Computed values

orthorhombic strontium hafnium oxide (Pnma), N incorporated on the O sublattice, 8d site (0.22, 0.54, 0.72) | r2SCAN with HSE06 band edges (remark: further charges may be stable) | emission bandwidth at 300 K for electron capture by a center of charge 0: 0.68 eV
YAu3Si2(010) surface (C2/m), outermost layer YAu3Si2, subsurface YAu3Si2 | r2SCAN meta-GGA | direction-averaged surface stress (tensile positive): 1.2 N/m
Pb2Ti3O8 (C2/m), O self-interstitial, defect formation energy minimized over growth conditions | r2SCAN+rVV10 with HSE06 band edges (remark: further charges may be stable) | defect formation energy ΔHD,q (q = 0, EF = EV): 2.07 eV | defect formation energy ΔHD,q (q = -2, EF = EV): 3.71 eV
ZnGaAlO4(001) surface (Imma), outermost layer a half layer of Zn, subsurface Al2O4, from the bulk band edges | r2SCAN meta-GGA | E_vac − E_CBM: 2.85 eV
C4H6CuO5 (Pmn2_1) | HSE06 hybrid DFT | calculated monolayer band gap: 4.13 eV
BaAl2O(BO3)2 (R32), interstitial H | HSE06 hybrid DFT | ε(+/-) − Ev: 3.94 eV | Ec − ε(+/-): 2.44 eV
ZnTe (F-43m), Al on Zn's site next to a vacancy of Zn | HSE06 hybrid DFT | binding energy Eb (energy cost of separating the pair) for Al_{Zn}^• + V_{Zn}′ → (Al_{Zn}-V_{Zn})^×: 0.46 eV | binding energy Eb (energy cost of separating the pair) for Al_{Zn}^• + V_{Zn}′′ → (Al_{Zn}-V_{Zn})′: 0.70 eV
ZnMnO3(10-17) surface (R-3), outermost layer O, subsurface ZnO and Mn | r2SCAN+U | surface energy: 1.04 J m⁻²
K2Pb(SO4)2 (R-3m), Bi on Pb's site | r2SCAN with HSE06 band edges (remark: further charges may be stable) | ZPL energy for hole capture by the 0 charge state: 4.17 eV | Franck–Condon shift for hole capture at charge 0: 1.69 eV | mean phonon energy of the q → q + 1 hole-capture transition with q = 0: 52 meV | classical barrier for nonradiative hole capture in charge state 0: 0.91 eV | luminescence peak if a centre of charge 0 captures a hole radiatively: 2.48 eV | emission linewidth at 300 K for hole capture by the 0 charge state: 0.80 eV
CaNi2O3(O2) (Pmmn), (021) face, outermost layer 2 O, subsurface O | r2SCAN meta-GGA | direction-averaged surface stress (tensile positive): 0.3 N/m
magnesium carbodiimide (MgCN2) (R-3m), Mg vacancy migration, ion charge: 2, path: the easiest | HSE06 on a learned potential's paths | migration barrier Em: 1.23 eV
Cs3(B12H12)Br(10-11) surface (R-3m), outermost layer a half layer of Cs2Br, subsurface H, from the bulk band edges | r2SCAN meta-GGA | ionization energy: 5.64 eV